LAK on r²SCAN geometries gives an In atom (bonded to 5 O; to 6 O without the defect; 2.32 Å from the defect) at an O vacancy holding two H (charge +2; as one H on metal and a hydroxyl; the missing O was bonded to 3 In; nearest metals In at 1.9 Å, In at 2.1 Å, In at 2.3 Å, In at 3.1 Å and Ga at 3.3 Å) in amorphous In-Ga-Zn oxide (In:Ga:Zn = 2:1:1) (remark: such values missed their lab check, which had only other elements; a learned potential made the glass) an indium-115 quadrupolar coupling C_Q of 210 MHz.
HSE06 on r²SCAN geometries gives an In atom (bonded to 5 O at 2.08 to 2.26 Å) in amorphous InGaZnO4 (cooled at 270 K/ps) (defect-free, quenched sample 4) (remark: such values missed their lab check, which had only other elements; a learned potential made the glass) an indium-115 quadrupolar coupling C_Q of -194 MHz.
r²SCAN predicts that an In atom (bonded to 5 O at 2.11 to 2.19 Å) in In-Zn-O in the amorphous phase (In:Zn at. ratio 2:1) (quenched, defect-free, sample ID 2) (remark: such values missed their lab check, which had only other elements; a learned potential made the glass; the sign means little, as η is near 1) has an indium-115 quadrupolar coupling C_Q of 51 MHz and an asymmetry η<sub>Q</sub> of the quadrupole coupling tensor of 0.95.
LAK on r²SCAN geometries gives an In atom (bonded to 5 O at 2.10 to 2.18 Å) (the 3rd highest in coupling of 3 such) in In-Ga-Zn oxide (amorphous, 10:1:1 metal atomic ratio) (quenched, defect-free, sample ID 2) (remark: such values missed their lab check, which had only other elements; a learned potential made the glass) an indium-115 quadrupolar coupling C_Q of 158 MHz.